DFT results

Q: What does PBEsol give for the (112) surface of LiSrO (P4/nmm) (remark: perhaps lowered by a distortion)?
A: The surface energy is 0.55 J/m².

Task: estimate the r2SCAN result for a (11-20) slab of rhombohedral SnPb2GeS4 (R3m).
Answer: surface energy 0.25 J/m²

Q: What does r2SCAN give for the (102) surface of ZnGa2GeN4 (I-42m)?
A: The surface energy is 2.03 J/m².

Q: What does r2SCAN give for a (010) slab of monoclinic VThN3 (C2/c)?
A: The surface energy is 1.35 J/m².

Q: What does r2SCAN give for a (113) slab of orthorhombic BeRuSi (Fdd2) (remark: may be polar)?
A: The surface energy is 2.39 J/m².

Task: estimate the r²SCAN+rVV10 result for a (100) slab of tetragonal AlInAgLiSe4 (I-4).
Answer: surface energy 0.70 J/m²

Q: What does PBEsol give for a (111) slab of cubic SnPdMg (F-43m)?
A: The surface energy is 0.94 J/m².

Task: estimate the r²SCAN+rVV10 result for a (02-21) slab of rhombohedral germylrubidium (R3m).
Answer: surface energy 0.16 J/m²